## monoclinic CeTa₃O₉ (space group C2/m, no. 12)
r²SCAN+U results
elastic constant (C46): -9.4 GPa

## hexagonal CaPdGa (space group P6̄2m, no. 189)
r2SCAN results
quadrupole coupling size (Ga): 10.7 MHz
highest NQR line (Ga): 6.11 MHz

## In2SnI2Cl2 (space group Immm)
r²SCAN+rVV10 shifted to the HSE06 gap results
refractive index at long wavelengths: 2.57
electronic permittivity: 6.62
refractive index at 589 nm: 3.05
birefringence at long wavelengths: 0.425
birefringence at 589 nm: 0.939
onset of direct absorption at 1 per μm: 1.99 eV

## monoclinic TiOCl₃ (space group P2₁, no. 4)
r²SCAN+rVV10 results
calculated band gap: 2.6 eV

## orthorhombic Sr₃Al₁₁ (space group Immm, no. 71)
r2SCAN results
remark: metallic, and in good metals electrons carry most of the heat
bulk over shear modulus: 1.56
longitudinal sound speed: 5.86 km/s
transverse sound speed: 3.44 km/s
mean sound speed: 3.82 km/s
Debye temperature: 407 K
minimum lattice thermal conductivity: 0.91 W/(m K)

## orthorhombic Sc₄GeSiC (space group Cmcm, no. 63)
r2SCAN results
electrons per atom (filled shells, Sc 3d): 1.7
band centre from the Fermi level (filled shells, Sc 3d): -2.48 eV
electrons per atom (filled shells, Ge 4s): 1.5
band centre from the Fermi level (filled shells, Ge 4s): -8.53 eV
electrons per atom (filled shells, Ge 4p): 3.5
band centre from the Fermi level (filled shells, Ge 4p): -2.20 eV

## trigonal Ca₂IrC₂ (space group P3̄m1, no. 164), recoil-free γ-ray resonance absorption by iridium-193
r2SCAN results
isomer shift against Ir metal (Ir): 1.41 mm/s

## Ba2AlRuO6 (space group Fm-3m)
r2SCAN results
electron effective mass: 1.10 m_e

## rhombohedral Rb₂NiNp₃O₁₂ (space group R3̄m, no. 166)
r2SCAN results
distance to the next valence band of its spin: 0.37 eV
distance to the valence top of the other spin: 0.21 eV

## orthorhombic Y₂Cu₂Ag (space group Cmmm, no. 65)
r2SCAN results
permittivity at 633 nm (ε1): -7.7
permittivity at 633 nm (ε2): 8.3

## rhombohedral Na₆ZnF₁₂ (space group R3̄, no. 148)
r2SCAN results
nearest neighbours (Zn–F): 1.94 Å
nearest neighbours (F–F): 1.98 Å
nearest neighbours (Na–F): 2.25 Å

## monoclinic RbSrAsS₄ (space group P2₁/m, no. 11)
r²SCAN+rVV10 results
formation energy: -1.2 eV/atom